HSE06+D3(BJ) predicts that C18H14O2S2 [P-1, No. 2] (pressure: 2 GPa) has a theoretical smallest direct gap of 1.529 eV and a hole mass (harmonic mean over directions) of 1.341 m_e.
PBEsol+D3(BJ) gives C6H4S4 [P21/c, No. 14] (pressure: 4.5 GPa) a theoretical smallest direct gap of 0.770 eV.
evGW0@r2SCAN predicts that Sr3ZnTaNbO9 [P3m1, No. 156] has a theoretical smallest direct gap of 5.464 eV.
r2SCAN meta-GGA predicts that AuScTe2 [I-42d] has a theoretical smallest direct gap of 1.507 eV.
DD-RSH-CAM predicts that CsKCa2Sb2 [P4mm] has a theoretical smallest direct gap of 2.555 eV and a median energy of the optical transitions of 4.549 eV.
HSE06+D3(BJ) gives Sb6S2Te7 [C2/m, No. 12] a theoretical smallest direct gap of 0.237 eV.
GW (G₀W₀@PBE) gives wurtzite GeC [P63mc, No. 186] ((0001) in-plane biaxial strain of -1.5%) a theoretical smallest direct gap of 4.405 eV.
GLLB-SC gives Zn4SeTe2S [Cm] (+0.8% uniaxial strain along [001]) a theoretical smallest direct gap of 1.548 eV.
r2SCAN meta-GGA gives CuPt-ordered Ga2PAs a theoretical smallest direct gap of 1.445 eV. When GaP0.5As0.5 (alloy, F-43m) is measured, the smallest direct gap is 2.04 eV (polycrystal, 1e+17 carriers per cm³, 300 K, electroreflectance).
r2SCAN meta-GGA predicts that Sc2InGa2N5 [R3m, No. 160] (pressure: 3 GPa) has a theoretical smallest direct gap of 1.747 eV.
HSE06 hybrid DFT predicts that Sr2Sb2O7 [Cmcm, No. 63] has a theoretical smallest direct gap of 0.407 eV.
HSE06 hybrid DFT predicts that AlGa4NP4 [P1] (-0.8% biaxial strain in the (001) plane) has a theoretical smallest direct gap of 2.546 eV, an energy relative to the unstrained cell of 1.460 meV/atom and a mean in-plane stress, positive in tension of -1.602 GPa.